orthorhombic MnLaO3 by r²SCAN → maximum local magnetic moment 3.39 Bohr magnetons; vs experiment: ordered moment 3.7 μB (for Mn)